| Compound | Case | Functional | Remark | Theoretical doped-minus-undoped band gap difference using the host-like band edges [eV] |
|---|---|---|---|---|
| SnO2 (P42/mnm) heavily doped with Ge to 1.7×10²¹ cm⁻³ (6.25% substitution of Sn) | periodic dopants in the neutral charge state, lattice vectors of the r2SCAN-relaxed undoped host, spin-orbit effects omitted | HSE06 on r²SCAN geometries | this method missed its lab check | -0.196 |
| ZnO:Sr (P63mc, [Sr] = 2.6×10²¹ cm⁻³, 6.25% of Zn sites) | periodic dopants in the neutral charge state, lattice vectors of the r2SCAN-relaxed undoped host, spin-orbit effects omitted | LAK on r²SCAN geometries | the same calculation in HSE06 missed its lab check | 0.106 |
| cadmium-doped InAs (F-43m) with a dopant concentration of 2.8×10²⁰ atoms/cm³ (1.56% of the indium replaced) | periodically arranged neutral impurities, cell dimensions from r2SCAN+rVV10 for the undoped crystal, no spin-orbit interaction | r2SCAN | the same calculation in HSE06 missed its lab check | -0.009 |
| 3C-SiC (space group F-43m) doped with 3.0×10²¹ cm⁻³ As occupying 6.25% of the C sites | periodic dopants in the neutral charge state, lattice vectors of the r2SCAN-relaxed undoped host, spin-orbit effects omitted | r2SCAN | the same calculation in HSE06 missed its lab check | -0.335 |
| 4H-SiC (P63mc) with Al on 2.78% of the C sites (1.3×10²¹ cm⁻³) | periodic array of neutral dopants, site beside 4 Si (quasi-cubic), at the undoped r2SCAN lattice, site symmetry 3m, no spin-orbit coupling | LAK on r²SCAN geometries | not checked against measurements; another form is close in energy, and other methods may prefer it | 0.223 |
| Ge-doped 4H-SiC (P6₃mc, 1.0×10²¹ cm⁻³, 2.08% of C sites substituted) | charge-neutral periodic doping, quasicubic site bonded to 4 silicon atoms, cell fixed to the undoped r2SCAN lattice, dopant site symmetry 3m, no spin-orbit interaction | r2SCAN | the same calculation in HSE06 missed its lab check; another form is close in energy, and other methods may prefer it; other states lie between the host-like edges | -0.315 |
| ZnO (P63mc) with Lu on 6.25% of the Zn sites (2.6×10²¹ cm⁻³) | periodic array of neutral dopants, at the undoped r2SCAN lattice, no spin-orbit coupling | TASK on r²SCAN geometries | the same calculation in HSE06 missed its lab check | -0.103 |
| sulfur-doped GaAs (F-43m) with a dopant concentration of 8.1×10²⁰ atoms/cm³ (3.7% of the arsenic replaced) | periodic dopants in the neutral charge state, lattice vectors of the r2SCAN-relaxed undoped host, spin-orbit effects omitted | LAK on r²SCAN geometries | the same calculation in HSE06 missed its lab check | -0.193 |
| InAs (F-43m) with 6.25% of the As atoms replaced by Te (1.1×10²¹ cm⁻³) | periodically arranged neutral impurities, cell dimensions from r2SCAN+rVV10 for the undoped crystal, no spin-orbit interaction | TASK on r²SCAN geometries | the same calculation in HSE06 missed its lab check | 0.055 |
| ZnO:B (P63mc, [B] = 2.6×10²¹ cm⁻³, 6.25% of Zn sites) | periodic dopants in the neutral charge state, lattice vectors of the r2SCAN-relaxed undoped host, spin-orbit effects omitted | TASK on r²SCAN geometries | the same calculation in HSE06 missed its lab check | -0.313 |
| 3C-SiC (F-43m) with N on 3.7% of the C sites (1.8×10²¹ cm⁻³) | periodic array of neutral dopants, at the undoped r2SCAN lattice, no spin-orbit coupling | HSE06 on r²SCAN geometries | this method missed its lab check | -0.059 |
| Si3Ge (P-4m2) with Te on 2.08% of the Si sites (7.5×10²⁰ cm⁻³) | ordered alloy, periodic array of neutral dopants, site beside 2 Si and 2 Ge, at the undoped r2SCAN lattice, site symmetry mm2, no spin-orbit coupling | r2SCAN | the same calculation in HSE06 missed its lab check; another form is close in energy, and other methods may prefer it | 0.009 |
| β-Ga2O3:Sc (C2/m) with [Sc] = 1.6×10²¹ cm⁻³ (4.17% of the Ga sites) | ordered array of neutral impurities, 6 nearest-neighbor O, pure host's r2SCAN lattice, local symmetry Cs, spin-orbit coupling neglected | TASK on r²SCAN geometries | the same calculation in HSE06 missed its lab check | 0.162 |
| GaAs (F-43m) with Mg on 3.12% of the Ga sites (6.9×10²⁰ cm⁻³) | periodic array of neutral dopants, at the undoped r2SCAN lattice, no spin-orbit coupling | TASK on r²SCAN geometries | the same calculation in HSE06 missed its lab check | 0.009 |
| Si3Ge in the P-4m2 structure with 0.694% substitution of Si by Sn (2.5×10²⁰ cm⁻³) | ordered alloy, periodic array of neutral dopants, site beside 2 Si and 2 Ge, at the undoped r2SCAN lattice, site symmetry mm2, no spin-orbit coupling | TASK on r²SCAN geometries | the same calculation in HSE06 missed its lab check; another form is close in energy, and other methods may prefer it | -0.012 |
| 2H-WS2:P (P63/mmc, [P] = 7.7×10²⁰ cm⁻³, 2.08% of S sites) | bulk layered host at its undoped r2SCAN+rVV10 lattice constants, regularly spaced neutral dopants, without spin-orbit effects | TASK on r²SCAN+rVV10 geometries | the same calculation in HSE06 missed its lab check | -0.090 |
| InAs (F-43m) with Al on 6.25% of the In sites (1.1×10²¹ cm⁻³) | periodic array of neutral dopants, at the undoped r2SCAN+rVV10 lattice, no spin-orbit coupling | TASK on r²SCAN geometries | the same calculation in HSE06 missed its lab check | 0.088 |
| P-doped 3C-SiC (F-43m, 4.5×10²⁰ cm⁻³, 0.926% of C sites substituted) | periodic dopants in the neutral charge state, lattice vectors of the r2SCAN-relaxed undoped host, spin-orbit effects omitted | TASK on r²SCAN geometries | the same calculation in HSE06 missed its lab check | -0.046 |
| InAs (F-43m) with 6.25% of the In atoms replaced by B (1.1×10²¹ cm⁻³) | periodically arranged neutral impurities, cell dimensions from r2SCAN+rVV10 for the undoped crystal, no spin-orbit interaction | LAK on r²SCAN geometries | the same calculation in HSE06 missed its lab check | -0.232 |
| Ia-3 In2O3 containing 1.9×10²¹ Hf atoms/cm³ in place of 6.25% of the In atoms | dopants: neutral and periodic, site neighbors: 6 O, lattice: undoped r2SCAN, site symmetry: 2, SOC: off | TASK on r²SCAN geometries | the same calculation in HSE06 missed its lab check; another form is close in energy, and other methods may prefer it | 0.123 |
| β-Ga2O3 (C2/m) containing Sc_Ga defects at 6.3×10²⁰ cm⁻³ (1.67% of all Ga sites) | uncharged dopants in a regular array, each next to 6 oxygen atoms, r2SCAN lattice as before doping, SOC ignored | r2SCAN | the same calculation in HSE06 missed its lab check | 0.065 |
| selenium-doped InAs (F-43m) with a dopant concentration of 6.6×10²⁰ atoms/cm³ (3.7% of the arsenic replaced) | periodically arranged neutral impurities, cell dimensions from r2SCAN+rVV10 for the undoped crystal, no spin-orbit interaction | r2SCAN | the same calculation in HSE06 missed its lab check | -0.020 |
| Pb-doped Ge (Fd-3m, 6.8×10²⁰ cm⁻³, 1.56 at.% substitutional Pb) | neutral dopants on a regular lattice, r2SCAN cell of the dopant-free crystal, SOC off, L valley used for the CBM | r2SCAN | the same calculation in HSE06 missed its lab check; other states lie between the host-like edges; the band edge that is followed isn't the host's outermost in this method | -0.037 |
| As-doped 4H-SiC (P6₃mc, 1.3×10²¹ cm⁻³, 2.78% of C sites substituted) | periodic supercell, dopant charge state q = 0, h site next to 4 Si, undoped r2SCAN cell parameters, site point group 3m, SOC not included | TASK on r²SCAN geometries | the same calculation in HSE06 missed its lab check; another form is close in energy, and other methods may prefer it | -0.270 |
| 2H-MoS2:V (P63/mmc, [V] = 7.7×10²⁰ cm⁻³, 4.17% of Mo sites) | bulk layered host at its undoped r2SCAN+rVV10 lattice constants, regularly spaced neutral dopants, without spin-orbit effects | HSE06 on r²SCAN+rVV10 geometries | this method missed its lab check | -0.114 |
| beryllium-doped InAs (F-43m) with a dopant concentration of 2.8×10²⁰ atoms/cm³ (1.56% of the indium replaced) | periodically arranged neutral impurities, cell dimensions from r2SCAN+rVV10 for the undoped crystal, no spin-orbit interaction | r2SCAN | the same calculation in HSE06 missed its lab check | 0.019 |
| Si (Fd-3m) with Bi on 0.781% of the Si sites (3.9×10²⁰ cm⁻³) | periodic array of neutral dopants, at the undoped r2SCAN lattice, no spin-orbit coupling | TASK on r²SCAN geometries | the same calculation in HSE06 missed its lab check | -0.047 |
| Sb-substituted R3m InGaZnO4 (Zn-site fraction 6.25%, dopant density 7.7×10²⁰ cm⁻³) | crystal with separate Ga and Zn layers, neutral dopants in a periodic supercell, undoped r2SCAN lattice parameters, Cs site symmetry, without SOC | LAK on r²SCAN geometries | the same calculation in HSE06 missed its lab check | 0.428 |
| ZnO (space group P6_3mc) doped with 5.9×10²⁰ cm⁻³ of Ge replacing 1.39% of the Zn atoms | periodic dopants in the neutral charge state, lattice vectors of the r2SCAN-relaxed undoped host, spin-orbit effects omitted | TASK on r²SCAN geometries | the same calculation in HSE06 missed its lab check | -0.142 |
| ZnO (space group P6_3mc) doped with 5.9×10²⁰ cm⁻³ of Si replacing 1.39% of the Zn atoms | periodic dopants in the neutral charge state, lattice vectors of the r2SCAN-relaxed undoped host, spin-orbit effects omitted | LAK on r²SCAN geometries | the same calculation in HSE06 missed its lab check | -0.048 |
| GaN:S (P63mc, [S] = 1.2×10²¹ cm⁻³, 2.78% of N sites) | periodic dopants in the neutral charge state, lattice vectors of the r2SCAN-relaxed undoped host, spin-orbit effects omitted | HSE06 on r²SCAN geometries | this method missed its lab check | -0.083 |
| SnO2 (P42/mnm) with W on 2.08% of the Sn sites (5.7×10²⁰ cm⁻³) | periodic array of neutral dopants, at the undoped r2SCAN lattice, no spin-orbit coupling | r2SCAN | the same calculation in HSE06 missed its lab check | 0.060 |